Calculated properties

DFT-PBEsol run on ordered InCl₀.₄Br₀.₆ (C2/m, #12) finished: shear modulus (Hill average) = 5.52 GPa, Young's modulus (Hill average) = 15.22 GPa, highest zone-centre vibration of the computed cell = 123.4 cm⁻¹, Poisson's ratio (Hill average) = 0.380, longitudinal speed of sound in a polycrystal = 2.517 km/s, transverse speed of sound in a polycrystal = 1.109 km/s
SevenNet-0 (machine-learned potential) run on VMo₅Al₂ (P-4m2, #115) finished: shear modulus (Hill average) = 79.05 GPa, Young's modulus (Hill average) = 211.6 GPa, elastic constant C11 = 378.4 GPa, elastic constant C12 = 149.7 GPa, elastic constant C13 = 159.4 GPa, elastic constant C33 = 284.8 GPa